Computed values

At the r2SCAN level, Mo1 V1 Zn4 (F-43m) shows an average Bader volume per V atom of 12.3 Å3, an average Bader volume per Mo atom of 18.3 Å3 and an average Bader volume per Zn atom of 13.2 Å3. According to r2SCAN, KPaOS2 (P4/mmm) has an average Bader volume per K atom of 21.2 Å3, an average Bader volume per Pa atom of 17.8 Å3, an average Bader volume per O atom of 16.4 Å3 and an average Bader volume per S atom of 32.4 Å3. According to r2SCAN, Ca2 N2 Zn1 (I4/mmm) has an average Bader volume per Ca atom of 12.8 Å3, an average Bader volume per Zn atom of 18.9 Å3 and an average Bader volume per N atom of 17.6 Å3. At the r2SCAN level, As1 Mn2 Ni3 (R-3m) shows an average Bader volume per Mn atom of 11.8 Å3, an average Bader volume per Ni atom of 12.3 Å3 and an average Bader volume per As atom of 15.5 Å3. According to r²SCAN+rVV10, Rb2MnHf2Se6 (C2/m) has an average Bader volume per Rb atom of 28.3 Å3, an average Bader volume per Mn atom of 12.6 Å3, an average Bader volume per Hf atom of 13.2 Å3 and an average Bader volume per Se atom of 34.6 Å3. At the r2SCAN level, ZrTaIr2 (Amm2) shows an average Bader volume per Zr atom of 12.3 Å3, an average Bader volume per Ta atom of 13.6 Å3 and an average Bader volume per Ir atom of 21.6 Å3. At the r²SCAN+rVV10 level, Se3 Sn1 Zr1 (C2/m) shows an average Bader volume per Zr atom of 13.7 Å3, an average Bader volume per Sn atom of 28.7 Å3 and an average Bader volume per Se atom of 32.6 Å3. According to r2SCAN, BiP2O7 (P21/c) has an average Bader volume per Bi atom of 15.7 Å3, an average Bader volume per P atom of 2.9 Å3 and an average Bader volume per O atom of 16.7 Å3.